DFT results

r²SCAN run on RbSrCO3F (space group P-6m2), under biaxial strain of -1% in the (10-10) plane finished: static εr = 6.9
PBEsol run on cubic antiperovskite Mg3NSb, at a pressure of 5 GPa (remark: doubtful) finished: static εr = 29.4
r²SCAN run on Ba2LaTaO6 (space group C2/m) finished: static εr = 38.3; vs measured: Ba2LaTaO6 (phase not stated): static permittivity 37.1 (ceramic, microwave frequency)
PBEsol run on LiCuInAlTeS3 (space group P1) (remark: doubtful) finished: static εr = 9.9
PBEsol run on wurtzite BAs (space group P63mc), at 12 GPa finished: static εr = 9.7
PBEsol run on Mg5ZnTe6 (space group P31m) finished: static εr = 8.4
r²SCAN run on Rb2AgInCl6 (space group Fm-3m), same cell size and shape as Rb2AgGaCl6 finished: static εr = 8.8
PBEsol run on Rb2CdGeS4 (space group I-4), same cell size and shape as K2CdGeS4 finished: static εr = 10.1
r²SCAN run on Na3InI3Cl3 (space group P1) finished: static εr = 9.3
PBEsol run on PbLaO2Br (space group I4mm) finished: static εr = 18.0
r²SCAN run on K4H4TeS3 (space group P1) finished: static εr = 7.1
PBEsol run on Ca2PdO4 (space group Cmmm) finished: static εr = 10.6